Relaxed structures from a DFT study of interstitial Co at the 30° Shockley partial in Ge (Fd-3m)

They can include metastable forms and reference structures, such as a clean host or a free molecule. Learned potentials proposed many of the starting structures, and made any amorphous part.

The defect in the dipole's cell (CoGe576, charge +1, net moment 2 μB), relaxed in r2SCAN:
577
Lattice="21.4749 -19.7064 0.976 20.3655 19.7064 -0.8394 0 0 16.0607" pbc="T T T"
Ge 12.509 9.426 -0.346
Ge 28.773 10.248 -0.28
Ge 17.22 6.149 -0.171
Ge 26.497 6.958 -0.19
Ge 19.519 9.422 -0.158
Ge 26.471 9.41 -0.202
Ge 14.846 10.244 -0.224
Ge 21.84 10.235 -0.154
Ge 14.868 12.718 -0.205
Ge 24.162 13.514 -0.151
Ge 21.944 2.863 -0.058
Ge 17.277 3.689 -0.099
Ge 24.25 3.683 -0.083
Ge 24.189 6.14 -0.141
Ge 19.542 6.961 -0.142
Ge 21.846 12.697 -0.123
Ge 17.208 13.528 -0.133
Ge 24.202 15.973 -0.08
Ge 17.264 15.994 -0.045
Ge 19.607 16.813 -0.03
Ge 19.747 -0.413 0.084
Ge 15.197 0.407 0.071
Ge 22.049 0.405 0.061
Ge 12.932 -0.427 0.152
Ge 12.968 -2.899 0.286
Ge 26.894 -2.866 0.261
Ge 29.302 -6.979 0.415
Ge 31.63 -3.675 0.44
Ge 10.745 -6.302 0.461
Ge 31.627 -6.146 0.515
Ge 10.738 -3.894 0.457
Ge 8.408 -7.025 0.581
Ge 6.138 -2.893 0.696
Ge 33.963 -2.831 0.74
Ge 6.204 -0.407 0.872
Ge 3.946 0.431 0.975
Ge 41.285 -0.422 1.12
Ge 38.996 0.416 1.195
Ge 4.233 2.889 1.208
Ge 6.601 3.691 1.28
Ge 6.649 6.158 1.369
Co 34.431 -0.552 1.525
Ge 34.578 3.762 1.531
Ge 34.588 6.199 1.557
Ge 8.997 6.945 1.577
Ge 11.346 10.276 1.634
Ge 11.433 2.813 1.75
Ge 13.709 6.14 1.74
Ge 29.967 6.998 1.676
Ge 29.946 9.441 1.695
Ge 9.598 -0.651 1.79
Ge 32.297 2.907 1.754
Ge 13.753 3.674 1.827
Ge 27.672 6.147 1.804
Ge 16.036 6.964 1.82
Ge 16.022 9.43 1.795
Ge 18.351 10.243 1.844
Ge 25.311 10.226 1.813
Ge 25.31 12.679 1.838
Ge 18.457 2.866 1.932
Ge 25.426 2.865 1.924
Ge 20.771 3.681 1.937
Ge 27.724 3.691 1.861
Ge 20.71 6.14 1.875
Ge 23.025 6.955 1.866
Ge 22.999 9.412 1.85
Ge 18.366 12.707 1.876
Ge 20.693 13.522 1.892
Ge 23.069 16.809 1.949
Ge 30.176 -0.358 2.038
Ge 25.564 0.407 2.016
Ge 20.746 15.983 1.972
Ge 16.285 -0.418 2.131
Ge 23.26 -0.415 2.057
Ge 11.746 0.386 2.132
Ge 18.586 0.409 2.088
Ge 18.764 -16.814 2.209
Ge 21.084 -15.984 2.181
Ge 21.07 -3.686 2.207
Ge 16.42 -2.875 2.225
Ge 23.384 -2.871 2.21
Ge 21.142 -13.523 2.26
Ge 16.527 -12.687 2.32
Ge 23.466 -12.707 2.269
Ge 16.528 -10.236 2.341
Ge 23.484 -10.243 2.301
Ge 18.839 -9.418 2.3
Ge 25.811 -9.431 2.344
Ge 18.815 -6.961 2.283
Ge 25.8 -6.964 2.322
Ge 14.172 -6.165 2.349
Ge 21.129 -6.145 2.269
Ge 14.126 -3.71 2.291
Ge 28.095 -3.676 2.311
Ge 28.128 -6.145 2.398
Ge 9.579 -3.007 2.43
Ge 30.412 -2.807 2.373
Ge 32.431 0.535 2.427
Ge 30.491 -10.275 2.505
Ge 11.897 -9.463 2.462
Ge 11.88 -7.023 2.48
Ge 32.835 -6.944 2.558
Ge 7.252 -6.218 2.606
Ge 7.274 -3.777 2.65
Ge 35.168 -6.097 2.741
Ge 35.209 -3.591 2.811
Ge 7.577 0.379 2.798
Ge 37.593 -2.841 2.936
Ge 2.832 -0.424 2.975
Ge 0.548 0.42 3.043
Ge 37.839 -0.381 3.194
Ge 35.578 0.517 3.266
Ge 7.801 2.827 3.27
Ge 35.726 2.946 3.515
Ge 10.175 6.085 3.62
Ge 33.434 7.01 3.58
Ge 10.172 3.589 3.683
Ge 31.118 3.858 3.688
Ge 31.102 6.27 3.694
Ge 12.51 6.944 3.72
Ge 12.512 9.43 3.669
Ge 28.789 10.234 3.73
Ge 17.214 6.144 3.844
Ge 26.508 6.963 3.818
Ge 26.477 9.417 3.809
Ge 14.842 10.267 3.779
Ge 14.854 12.751 3.793
Ge 14.947 2.856 3.879
Ge 28.881 2.884 3.871
Ge 17.27 3.681 3.918
Ge 24.257 3.681 3.928
Ge 24.2 6.14 3.87
Ge 19.537 6.959 3.873
Ge 19.519 9.421 3.854
Ge 21.84 10.236 3.859
Ge 21.854 12.699 3.888
Ge 17.201 13.538 3.88
Ge 24.173 13.515 3.86
Ge 24.223 15.977 3.928
Ge 28.929 0.414 3.997
Ge 21.952 2.864 3.955
Ge 17.255 16.004 3.965
Ge 19.598 16.816 3.992
Ge 19.795 -0.411 4.084
Ge 26.658 -0.413 4.076
Ge 15.072 0.403 4.119
Ge 22.095 0.407 4.06
Ge 22.222 -16.813 4.183
Ge 17.657 -15.951 4.245
Ge 24.56 -15.984 4.198
Ge 17.594 -3.693 4.232
Ge 24.565 -3.69 4.242
Ge 19.898 -2.869 4.203
Ge 12.764 -0.453 4.229
Ge 17.687 -13.503 4.31
Ge 24.623 -13.521 4.281
Ge 19.997 -12.688 4.276
Ge 26.962 -12.71 4.341
Ge 20.002 -10.231 4.305
Ge 22.32 -9.419 4.305
Ge 15.345 -6.971 4.345
Ge 22.298 -6.96 4.288
Ge 17.652 -6.149 4.291
Ge 24.619 -6.15 4.313
Ge 12.969 -2.902 4.308
Ge 26.882 -2.864 4.278
Ge 13.068 -10.265 4.44
Ge 26.989 -10.239 4.365
Ge 15.368 -9.423 4.358
Ge 29.338 -6.94 4.432
Ge 29.327 -9.425 4.484
Ge 10.698 -6.173 4.484
Ge 31.674 -6.078 4.527
Ge 10.68 -3.71 4.488
Ge 31.69 -3.58 4.452
Ge 8.404 -7.023 4.596
Ge 6.183 -2.924 4.701
Ge 6.402 -0.457 4.818
Ge 34.076 -2.803 4.856
Ge 4.1 0.41 4.939
Ge 32.329 0.625 5.011
Ge 41.229 -0.42 5.174
Ge 4.258 2.88 5.21
Ge 34.497 -0.382 5.284
Ge 38.943 0.428 5.252
Ge 6.617 3.683 5.275
Ge 6.659 6.154 5.372
Ge 34.585 3.804 5.518
Ge 32.293 2.992 5.619
Ge 34.589 6.232 5.577
Ge 9.003 6.944 5.586
Ge 11.345 10.28 5.647
Ge 29.958 7.011 5.736
Ge 29.943 9.45 5.735
Ge 11.402 2.796 5.78
Ge 13.736 3.655 5.847
Ge 13.698 6.128 5.758
Ge 27.663 6.156 5.825
Ge 16.028 6.961 5.83
Ge 16.018 9.432 5.799
Ge 25.311 10.223 5.827
Ge 30.263 -0.366 5.946
Ge 18.462 2.865 5.943
Ge 25.416 2.868 5.947
Ge 20.774 3.682 5.949
Ge 27.711 3.701 5.87
Ge 20.713 6.141 5.886
Ge 23.027 6.954 5.875
Ge 22.998 9.411 5.863
Ge 18.351 10.24 5.855
Ge 18.369 12.705 5.881
Ge 25.305 12.675 5.858
Ge 20.698 13.52 5.901
Ge 20.758 15.982 5.978
Ge 23.084 16.81 5.955
Ge 16.323 -0.419 6.096
Ge 23.228 -0.415 6.103
Ge 18.614 0.41 6.068
Ge 25.521 0.411 6.076
Ge 18.763 -16.808 6.24
Ge 21.084 -15.979 6.206
Ge 21.067 -3.686 6.226
Ge 16.425 -2.876 6.231
Ge 23.379 -2.871 6.228
Ge 21.14 -13.519 6.278
Ge 16.535 -12.678 6.33
Ge 23.465 -12.698 6.288
Ge 23.486 -10.235 6.316
Ge 18.841 -9.414 6.317
Ge 18.813 -6.959 6.304
Ge 25.809 -6.955 6.335
Ge 21.126 -6.144 6.289
Ge 14.132 -3.712 6.312
Ge 28.106 -3.66 6.322
Ge 11.574 0.36 6.254
Ge 16.529 -10.228 6.358
Ge 25.816 -9.422 6.361
Ge 11.884 -7.026 6.444
Ge 14.178 -6.167 6.357
Ge 28.14 -6.131 6.409
Ge 30.439 -2.803 6.388
Ge 30.495 -10.275 6.519
Ge 11.897 -9.463 6.45
Ge 32.835 -6.939 6.578
Ge 7.245 -6.224 6.627
Ge 9.547 -2.998 6.579
Ge 7.252 -3.786 6.699
Ge 35.179 -6.143 6.787
Ge 35.221 -3.67 6.875
Ge 2.903 -0.422 6.933
Ge 7.392 0.416 6.921
Ge 37.582 -2.872 6.964
Ge 0.616 0.421 7.013
Ge 37.753 -0.405 7.248
Ge 9.529 -0.646 7.252
Ge 7.765 2.849 7.303
Ge 35.453 0.455 7.395
Ge 35.66 2.921 7.504
Ge 10.166 6.088 7.639
Ge 33.431 7.024 7.603
Ge 10.153 3.594 7.704
Ge 31.159 3.714 7.698
Ge 31.137 6.173 7.705
Ge 12.504 6.942 7.734
Ge 12.511 9.426 7.682
Ge 28.772 10.249 7.748
Ge 26.495 6.962 7.837
Ge 26.47 9.413 7.827
Ge 14.849 10.24 7.799
Ge 14.875 12.711 7.817
Ge 14.962 2.855 7.89
Ge 28.872 2.895 7.877
Ge 17.277 3.688 7.928
Ge 24.246 3.686 7.946
Ge 17.22 6.149 7.853
Ge 24.188 6.142 7.888
Ge 19.543 6.961 7.886
Ge 19.52 9.422 7.868
Ge 21.841 10.235 7.874
Ge 21.847 12.696 7.905
Ge 17.214 13.521 7.892
Ge 24.163 13.513 7.878
Ge 29.065 0.445 7.958
Ge 21.942 2.864 7.972
Ge 17.277 15.984 7.976
Ge 24.203 15.972 7.95
Ge 19.617 16.811 8
Ge 19.744 -0.412 8.112
Ge 26.759 -0.407 8.06
Ge 15.198 0.406 8.1
Ge 22.044 0.406 8.088
Ge 22.241 -16.814 8.192
Ge 24.576 -15.987 8.203
Ge 17.584 -3.689 8.249
Ge 19.888 -2.869 8.22
Ge 12.932 -0.428 8.182
Ge 17.617 -15.977 8.263
Ge 17.666 -13.518 8.328
Ge 24.631 -13.524 8.289
Ge 19.984 -12.701 8.293
Ge 19.998 -10.24 8.32
Ge 22.318 -9.422 8.321
Ge 22.301 -6.961 8.302
Ge 17.64 -6.147 8.309
Ge 24.624 -6.146 8.326
Ge 24.569 -3.685 8.254
Ge 12.968 -2.899 8.316
Ge 26.892 -2.861 8.291
Ge 26.969 -12.719 8.351
Ge 26.99 -10.246 8.378
Ge 15.362 -9.425 8.376
Ge 15.333 -6.974 8.364
Ge 29.329 -6.945 8.449
Ge 13.049 -10.238 8.461
Ge 29.326 -9.429 8.498
Ge 10.746 -6.302 8.492
Ge 31.664 -6.087 8.548
Ge 10.738 -3.895 8.488
Ge 31.666 -3.591 8.486
Ge 8.408 -7.024 8.61
Ge 6.139 -2.895 8.727
Ge 34.039 -2.829 8.887
Ge 6.205 -0.409 8.903
Ge 3.949 0.431 9.007
Ge 41.3 -0.424 9.146
Ge 39.015 0.418 9.215
Ge 4.236 2.888 9.239
Ge 6.603 3.69 9.31
Ge 34.268 -0.389 9.391
Ge 6.649 6.157 9.399
Ge 34.569 3.77 9.552
Ge 34.586 6.209 9.589
Ge 8.997 6.942 9.606
Ge 32.26 3.008 9.75
Ge 29.959 7.011 9.713
Ge 29.942 9.45 9.73
Ge 11.345 10.269 9.661
Ge 9.598 -0.652 9.82
Ge 11.433 2.811 9.779
Ge 13.709 6.136 9.768
Ge 27.666 6.158 9.835
Ge 16.038 6.956 9.845
Ge 16.026 9.419 9.818
Ge 25.311 10.226 9.844
Ge 13.753 3.671 9.856
Ge 27.714 3.703 9.892
Ge 20.71 6.142 9.905
Ge 23.025 6.955 9.897
Ge 22.998 9.412 9.881
Ge 18.353 10.237 9.872
Ge 18.369 12.701 9.904
Ge 25.309 12.678 9.868
Ge 20.695 13.518 9.922
Ge 30.093 -0.386 10.047
Ge 25.546 0.411 10.046
Ge 18.456 2.868 9.962
Ge 25.419 2.869 9.954
Ge 20.771 3.683 9.969
Ge 20.748 15.979 10.004
Ge 23.071 16.807 9.98
Ge 23.247 -0.414 10.087
Ge 18.586 0.411 10.118
Ge 18.768 -16.815 10.241
Ge 21.088 -15.985 10.211
Ge 21.066 -3.687 10.237
Ge 23.378 -2.87 10.238
Ge 16.285 -0.417 10.162
Ge 11.747 0.385 10.162
Ge 21.142 -13.525 10.29
Ge 23.467 -12.707 10.299
Ge 23.484 -10.244 10.331
Ge 18.838 -9.419 10.33
Ge 18.813 -6.962 10.313
Ge 21.126 -6.145 10.3
Ge 14.126 -3.708 10.323
Ge 28.085 -3.676 10.342
Ge 16.42 -2.874 10.256
Ge 16.528 -12.686 10.351
Ge 16.527 -10.235 10.373
Ge 25.812 -9.43 10.374
Ge 25.8 -6.965 10.351
Ge 14.172 -6.164 10.381
Ge 28.129 -6.144 10.429
Ge 30.406 -2.816 10.421
Ge 32.249 0.652 10.365
Ge 30.492 -10.278 10.535
Ge 11.896 -9.459 10.5
Ge 11.88 -7.02 10.515
Ge 9.579 -3.008 10.461
Ge 32.839 -6.951 10.59
Ge 7.253 -6.22 10.638
Ge 7.275 -3.78 10.681
Ge 35.188 -6.165 10.791
Ge 7.577 0.377 10.829
Ge 35.232 -3.698 10.875
Ge 37.601 -2.897 10.967
Ge 2.833 -0.426 11.007
Ge 0.549 0.417 11.075
Ge 37.89 -0.44 11.209
Ge 35.629 0.392 11.323
Ge 7.8 2.824 11.3
Ge 35.697 2.877 11.508
Ge 10.174 6.08 11.649
Ge 33.435 7.001 11.62
Ge 10.171 3.584 11.713
Ge 31.107 3.874 11.736
Ge 31.096 6.282 11.731
Ge 12.508 6.935 11.747
Ge 12.511 9.417 11.697
Ge 26.476 9.419 11.843
Ge 14.849 10.228 11.812
Ge 28.789 10.232 11.769
Ge 14.869 12.695 11.831
Ge 14.947 2.857 11.91
Ge 28.87 2.89 11.895
Ge 17.27 3.682 11.949
Ge 17.213 6.144 11.876
Ge 24.199 6.141 11.903
Ge 19.537 6.958 11.904
Ge 26.507 6.966 11.853
Ge 19.518 9.421 11.886
Ge 21.84 10.236 11.891
Ge 21.854 12.697 11.92
Ge 17.204 13.514 11.914
Ge 24.173 13.514 11.892
Ge 28.904 0.422 12.029
Ge 21.951 2.865 11.987
Ge 24.257 3.683 11.963
Ge 17.257 15.977 12.007
Ge 24.223 15.975 11.961
Ge 19.595 16.807 12.024
Ge 19.793 -0.41 12.117
Ge 26.639 -0.412 12.101
Ge 22.093 0.408 12.095
Ge 22.221 -16.817 12.214
Ge 24.559 -15.987 12.228
Ge 19.896 -2.868 12.234
Ge 15.073 0.403 12.15
Ge 17.633 -15.986 12.271
Ge 17.672 -13.527 12.34
Ge 24.621 -13.525 12.311
Ge 19.986 -12.704 12.306
Ge 19.995 -10.243 12.335
Ge 22.314 -9.427 12.334
Ge 22.292 -6.966 12.316
Ge 24.613 -6.154 12.341
Ge 17.651 -6.15 12.322
Ge 17.593 -3.693 12.263
Ge 24.555 -3.693 12.269
Ge 12.969 -2.901 12.339
Ge 26.868 -2.863 12.305
Ge 12.764 -0.453 12.261
Ge 26.96 -12.714 12.371
Ge 26.986 -10.244 12.395
Ge 15.368 -9.424 12.39
Ge 15.344 -6.972 12.377
Ge 13.069 -10.27 12.475
Ge 29.324 -9.433 12.513
Ge 29.332 -6.949 12.462
Ge 10.697 -6.171 12.517
Ge 10.68 -3.708 12.52
Ge 31.684 -3.602 12.492
Ge 8.404 -7.024 12.631
Ge 31.67 -6.097 12.557
Ge 6.182 -2.925 12.732
Ge 34.073 -2.849 12.876
Ge 6.401 -0.458 12.85
Ge 32.327 0.611 12.915
Ge 4.098 0.408 12.972
Ge 41.222 -0.427 13.204
Ge 4.255 2.877 13.242
Ge 34.485 -0.427 13.342
Ge 38.932 0.412 13.287
Ge 6.615 3.679 13.305
Ge 6.656 6.148 13.403
Ge 32.294 2.957 13.641
Ge 34.594 3.743 13.55
Ge 34.596 6.188 13.602
Ge 9 6.936 13.615
Ge 11.34 10.261 13.674
Ge 11.401 2.795 13.811
Ge 13.697 6.127 13.79
Ge 29.964 6.999 13.784
Ge 16.019 9.423 13.84
Ge 29.946 9.441 13.773
Ge 30.277 -0.375 13.948
Ge 13.735 3.655 13.878
Ge 27.717 3.7 13.907
Ge 20.712 6.141 13.918
Ge 27.665 6.154 13.859
Ge 16.029 6.955 13.867
Ge 23.026 6.954 13.908
Ge 22.997 9.411 13.895
Ge 18.35 10.236 13.89
Ge 25.31 10.223 13.86
Ge 18.369 12.701 13.921
Ge 25.304 12.674 13.89
Ge 20.697 13.518 13.934
Ge 18.461 2.867 13.975
Ge 25.421 2.866 13.981
Ge 20.774 3.683 13.981
Ge 20.755 15.979 14.013
Ge 23.08 16.809 13.986
Ge 16.323 -0.419 14.128
Ge 23.23 -0.415 14.137
Ge 18.613 0.411 14.102
Ge 25.525 0.408 14.114
Ge 21.074 -15.988 14.233
Ge 18.751 -16.82 14.269
Ge 21.134 -13.526 14.309
Ge 23.459 -12.705 14.318
Ge 23.481 -10.241 14.346
Ge 18.838 -9.421 14.348
Ge 18.812 -6.964 14.333
Ge 21.125 -6.147 14.319
Ge 14.132 -3.713 14.343
Ge 21.066 -3.688 14.256
Ge 28.09 -3.666 14.343
Ge 16.425 -2.876 14.262
Ge 23.378 -2.872 14.259
Ge 11.573 0.36 14.285
Ge 16.531 -12.691 14.361
Ge 16.527 -10.238 14.387
Ge 25.81 -9.429 14.39
Ge 25.802 -6.961 14.363
Ge 14.177 -6.168 14.388
Ge 28.131 -6.139 14.436
Ge 30.425 -2.825 14.42
Ge 30.488 -10.287 14.549
Ge 11.897 -9.466 14.482
Ge 11.884 -7.027 14.475
Ge 32.826 -6.966 14.608
Ge 9.546 -2.997 14.61
Ge 7.244 -6.224 14.66
Ge 7.252 -3.786 14.731
Ge 35.178 -6.194 14.803
Ge 35.203 -3.743 14.885
Ge 37.559 -2.903 14.993
Ge 2.895 -0.422 14.964
Ge 0.605 0.417 15.046
Ge 7.392 0.417 14.952
Ge 9.529 -0.645 15.283
Ge 37.743 -0.436 15.277
Ge 7.764 2.849 15.334
Ge 35.436 0.381 15.584
Ge 35.659 2.863 15.55
Ge 33.438 7.004 15.627
Ge 10.153 3.594 15.736
Ge 10.165 6.088 15.67
Ge 31.153 6.13 15.743
Ge 31.192 3.656 15.757
Ge 12.503 6.942 15.766
Ge 14.962 2.856 15.922
Ge 28.886 2.88 15.908
Ge 32.882 -0.526 15.98
Ge 29.102 0.432 15.997
Ge 26.783 -0.411 16.091
Ge 22.233 -16.818 16.221
Ge 24.568 -15.993 16.232
Ge 17.602 -15.989 16.293
Ge 24.624 -13.531 16.319
Ge 19.98 -12.705 16.324
Ge 22.301 -6.963 16.332
Ge 17.64 -6.149 16.339
Ge 17.585 -3.691 16.28
Ge 24.571 -3.686 16.285
Ge 19.889 -2.871 16.251
Ge 17.663 -13.528 16.359
Ge 26.961 -12.73 16.381
Ge 26.978 -10.261 16.408
Ge 19.997 -10.244 16.351
Ge 15.362 -9.431 16.405
Ge 22.316 -9.425 16.351
Ge 15.333 -6.978 16.394
Ge 24.623 -6.148 16.357
Ge 13.051 -10.253 16.485
Ge 29.31 -9.453 16.527
